Relaxed structures from a DFT study of the aqueous cleavage of the Si-N bond of Si(NH2)2(OH)-N(SiH3)2 (a cluster model of silicon nitride) by HF2⁻ with NH4⁺; 3 further explicit waters, its parts already together

They can include metastable forms and fragments. Learned potentials proposed many of the starting structures.

The reactants' complex (2 F, 22 H, 4 N, 4 O and 3 Si atoms, singlet), relaxed in B3LYP-D4 in a continuum of water:
35
pbc="F F F"
N 0.766 0.423 0.554
Si -0.475 -0.903 0.717
N -1.615 -0.203 1.752
O -0.861 -1.344 -0.785
N 0.269 -2.261 1.452
Si 0.857 -3.56 0.432
Si 0.422 -2.293 3.196
F -1.893 0.136 -2.483
F -0.068 2.786 -0.429
N -2.608 2.205 -0.976
O 2.497 3.453 -0.273
O 2.372 -0.009 -1.759
O 0.364 1.529 -2.795
H 1.271 0.603 1.429
H 1.476 0.184 -0.176
H -2.409 -0.736 2.1
H -1.828 0.792 1.715
H 2.937 2.683 -0.662
H 1.705 -3.022 -0.66
H 1.668 -4.47 1.273
H -0.253 -4.338 -0.169
H 0.929 -0.988 3.685
H 1.381 -3.36 3.563
H -0.876 -2.572 3.859
H -1.299 -0.73 -1.479
H -2.456 1.37 -1.608
H -3.151 1.928 -0.153
H -3.113 2.943 -1.475
H -1.654 2.546 -0.683
H 1.533 3.237 -0.33
H 0.365 1.35 0.24
H 1.668 0.493 -2.247
H 2.276 -0.93 -2.045
H -0.457 0.977 -2.793
H 0.258 2.082 -1.987

The products' complex (2 F, 22 H, 4 N, 4 O and 3 Si atoms, singlet), relaxed in B3LYP-D4 in a continuum of water:
35
pbc="F F F"
N -0.616 1.324 -1.848
Si -1.47 -0.122 -1.563
N -0.39 -1.007 -2.963
O -0.978 -1.315 -0.525
N 1.345 0.061 0.934
Si 2.371 0.975 -0.133
Si 1.848 -0.713 2.405
F -2.482 0.634 -0.403
F -2.783 -0.526 -2.47
N -2.058 -1.56 1.896
O -0.458 4.208 0.337
O 1.042 -3.158 -0.668
O -0.958 1.807 1.645
H 0.592 -0.441 0.444
H 0.121 1.443 -2.535
H 0.611 -1.012 -2.743
H -0.492 -0.565 -3.882
H -1.424 -1.384 0.397
H 2.468 0.324 -1.463
H 1.907 2.371 -0.319
H 3.721 1.022 0.486
H 2.635 -1.956 2.18
H 0.649 -1.069 3.202
H 2.694 0.238 3.165
H -0.807 2.176 -1.331
H -0.62 3.36 0.815
H -0.666 -1.987 -3.078
H -1.921 -0.697 2.426
H -3.065 -1.739 1.874
H 0.383 4.064 -0.122
H -0.137 1.288 1.5
H 1.85 -2.649 -0.504
H -1.635 -2.314 2.442
H -1.595 1.404 1.023
H 0.318 -2.488 -0.625

An intermediate (2 F, 22 H, 4 N, 4 O and 3 Si atoms, singlet), relaxed in B3LYP-D4 in a continuum of water:
35
pbc="F F F"
N 0.054 -1.684 2.009
Si -0.354 -0.719 0.275
N -1.622 0.098 1.125
O 1.244 -0.291 0.314
N -0.678 -2.265 -0.511
Si -2.317 -2.821 -0.546
Si 0.637 -3.115 -1.253
F -0.69 0.235 -1.135
F 2.195 1.87 -0.895
N -0.192 3.061 -0.857
O 2.344 2.503 1.672
O -0.446 2.633 1.963
O 1.244 0.757 -3.142
H 0.299 -1.041 2.768
H -0.72 -2.265 2.346
H -2.337 0.572 0.578
H -2.021 -0.277 1.982
H 2.373 2.308 0.7
H -2.841 -3.05 0.828
H -3.224 -1.84 -1.199
H -2.387 -4.1 -1.293
H 1.695 -3.444 -0.261
H 1.279 -2.325 -2.335
H 0.129 -4.381 -1.834
H 1.55 0.468 -0.24
H -0.827 2.395 -1.312
H -0.421 3.094 0.16
H -0.284 3.988 -1.282
H 0.79 2.688 -0.949
H 2.751 3.376 1.77
H 0.856 -2.309 1.891
H 0.535 2.538 1.973
H -0.798 1.73 1.777
H 0.457 0.414 -2.681
H 1.727 1.199 -2.406

An intermediate (2 F, 22 H, 4 N, 4 O and 3 Si atoms, singlet), relaxed in B3LYP-D4 in a continuum of water:
35
pbc="F F F"
N -1.035 0.936 -0.999
Si -0.99 -0.726 0.037
N -1.64 -1.562 -1.296
O -1.715 0.111 1.258
N 0.885 -0.596 0.106
Si 1.678 -1.46 -1.283
Si 1.592 -1.105 1.707
F -0.854 -2.177 0.935
F 1.432 1.972 0
N -2.268 -1.026 3.625
O -0.173 2.375 2.119
O -0.083 1.278 -3.794
O 2.09 2.329 -2.487
H -0.765 0.87 -1.996
H -0.416 1.652 -0.595
H -1.962 -1.128 -2.156
H -1.861 -2.552 -1.25
H 0.487 2.332 1.388
H 1.272 -2.875 -1.232
H 3.134 -1.325 -1.053
H 1.272 -0.793 -2.53
H 1.87 -2.552 1.642
H 2.86 -0.352 1.819
H 0.674 -0.742 2.796
H 1.159 0.438 0.019
H -1.911 -0.371 2.137
H -1.828 -0.507 4.389
H -1.919 -1.986 3.683
H -3.269 -1.064 3.834
H -0.782 1.638 1.907
H -1.984 1.319 -0.98
H 0.73 1.671 -3.387
H 0.222 0.456 -4.205
H 2.236 3.274 -2.64
H 1.862 2.248 -1.519

An intermediate (2 F, 22 H, 4 N, 4 O and 3 Si atoms, singlet), relaxed in B3LYP-D4 in a continuum of water:
35
pbc="F F F"
N 1.972 0.762 -2.669
Si 0.94 -0.041 -1.197
N -0.51 0.143 -2.073
O 1.514 0.955 -0.086
N -0.044 -1.123 0.254
Si 0.963 -1.031 1.742
Si -0.544 -2.778 -0.2
F 1.816 -1.423 -1.464
F -2.17 0.501 1.068
N -0.377 2.485 0.994
O -2.511 -0.738 3.347
O 4.053 1.591 0.063
O -3.441 -0.459 -1.002
H 1.886 0.273 -3.566
H 1.705 1.738 -2.833
H -0.554 0.614 -2.972
H -1.434 -0.132 -1.748
H -3.447 -0.657 3.582
H 0.711 0.217 2.481
H 2.384 -1.266 1.432
H 0.504 -2.16 2.599
H 0.594 -3.68 0.08
H -0.909 -2.825 -1.629
H -1.706 -3.167 0.632
H -0.896 -0.558 0.477
H -0.127 2.841 1.921
H 4.138 2.45 -0.374
H -1.179 1.808 1.075
H 0.448 1.943 0.563
H -2.422 -0.253 2.485
H 2.969 0.775 -2.433
H -0.64 3.273 0.396
H 3.074 1.363 -0.005
H -3.02 -0.095 -0.179
H -3.739 -1.348 -0.759

An intermediate (2 F, 22 H, 4 N, 4 O and 3 Si atoms, singlet), relaxed in B3LYP-D4 in a continuum of water:
35
pbc="F F F"
N 1.449 -0.525 0.999
Si -0.059 0.679 1.134
N -1.522 1.925 1.535
O 0.617 1.754 -0.052
N -1.043 -0.179 -0.128
Si -1.76 -1.698 0.27
Si -1.358 0.582 -1.645
F 0.837 1.507 2.385
F -0.692 -0.332 2.369
N -0.073 -2.54 -3.271
O 2.51 1.104 -1.911
O 2.011 -1.663 -1.649
O 0.163 1.343 5.031
H 0.413 1.388 4.084
H 1.4 -1.273 1.696
H -1.787 2.485 0.719
H -2.362 1.423 1.835
H 3.358 1.281 -1.479
H -2.288 -2.329 -0.97
H -2.911 -1.609 1.211
H -0.781 -2.657 0.846
H -0.204 0.656 -2.575
H -2.414 -0.193 -2.352
H -1.894 1.963 -1.489
H -0.362 -1.829 -3.946
H -0.913 -2.805 -2.75
H 0.989 2.565 0.321
H 1.253 -1.947 -2.236
H 0.205 -3.361 -3.815
H 1.825 1.344 -1.235
H 2.33 -0.032 1.164
H 2.206 -0.731 -1.889
H -1.287 2.584 2.283
H 1.533 -0.981 0.072
H 0.614 2.097 5.438

An intermediate (2 F, 22 H, 4 N, 4 O and 3 Si atoms, singlet), relaxed in B3LYP-D4 in a continuum of water:
35
pbc="F F F"
N 0.506 2.823 0.381
Si -0.128 1.02 -0.052
N -0.472 -0.767 -0.72
O 0.785 0.471 1.181
N -1.799 1.406 0.244
Si -2.778 2.064 -1.039
Si -2.417 1.126 1.851
F 0.364 1.372 -1.587
F 1.911 -1.94 -1.515
N 0.734 -1.959 2.153
O 3.36 -0.327 0.005
O 1.513 -0.464 -3.66
O 1.491 -4.048 -0.044
H 1.524 2.908 0.283
H 0.095 3.552 -0.211
H -0.943 -1.361 -0.031
H 0.408 -1.256 -0.997
H 2.653 0.074 0.541
H -4.149 2.294 -0.532
H -2.827 1.129 -2.193
H -2.212 3.348 -1.526
H -3.862 1.447 1.868
H -1.717 1.974 2.85
H -2.222 -0.292 2.246
H 2.866 -0.955 -0.582
H 1.429 -2.019 2.901
H 1.085 0.305 -3.253
H 0.953 -2.705 1.48
H 0.746 -0.516 1.526
H -0.169 -2.189 2.574
H 0.289 3.071 1.351
H 1.697 -1.057 -2.887
H -1.074 -0.76 -1.548
H 0.714 -4.495 -0.408
H 1.649 -3.272 -0.648

An intermediate (2 F, 22 H, 4 N, 4 O and 3 Si atoms, singlet), relaxed in B3LYP-D4 in a continuum of water:
35
pbc="F F F"
N -1.529 0.299 1.279
Si 0.24 0.058 0.902
N 2.201 -0.266 0.513
O -0.001 -1.687 0.564
N 0.654 1.848 1.13
Si 1.068 2.407 2.7
Si 0.564 2.884 -0.237
F 0.075 0.296 -0.797
F 0.691 -0.311 2.535
N -2.026 -1.822 -1.359
O 1.338 -2.998 -1.368
O -3.079 0.77 -0.835
O -0.158 -2.228 -3.518
H -2.717 -2.572 -1.277
H -1.338 -1.867 -0.567
H 2.496 -1.216 0.751
H 2.798 0.376 1.037
H 0.892 -2.507 -0.623
H 1.263 3.884 2.668
H 2.343 1.84 3.225
H 0.022 2.15 3.728
H 0.858 4.282 0.191
H 1.555 2.574 -1.305
H -0.776 2.932 -0.887
H -2.499 -0.893 -1.325
H 0.181 -1.402 -3.893
H -0.035 -2.216 1.373
H -2.655 1.461 -1.366
H -1.494 -1.925 -2.246
H 2.269 -2.734 -1.331
H -1.674 1.058 1.944
H -2.462 0.654 -0.011
H 2.411 -0.127 -0.478
H -1.963 -0.527 1.695
H 0.489 -2.477 -2.811

An intermediate (2 F, 22 H, 4 N, 4 O and 3 Si atoms, singlet), relaxed in B3LYP-D4 in a continuum of water:
35
pbc="F F F"
N -1.04 -2.329 0.185
Si -0.427 -0.554 0.704
N -0.968 0.192 -0.843
O 1.157 -0.84 0.048
N 0.168 1.211 1.514
Si -1.179 2.3 1.965
Si 1.413 1.04 2.792
F -1.975 -0.279 1.394
F 0.056 -1.261 2.206
N 1.564 2.61 -0.567
O -2.309 -1.256 -2.72
O 1.791 -1.154 -2.53
O -0.218 -3.09 -2.754
H 0.931 3.062 -1.231
H -0.779 -3.039 0.874
H -1.835 -0.733 -1.988
H -0.204 0.574 -1.4
H -3.098 -1.624 -2.296
H -0.579 3.628 2.253
H -2.118 2.448 0.837
H -1.841 1.812 3.189
H 2.458 0.079 2.398
H 2.042 2.376 2.95
H 0.77 0.677 4.071
H 0.672 1.706 0.715
H 2.189 3.339 -0.216
H 1.739 -1.349 0.627
H 2.707 -1.467 -2.57
H 2.141 1.963 -1.11
H -1.007 -2.506 -2.842
H -2.059 -2.366 0.097
H 1.602 -1.02 -1.561
H -1.647 0.942 -0.723
H -0.656 -2.629 -0.722
H 0.539 -2.462 -2.747
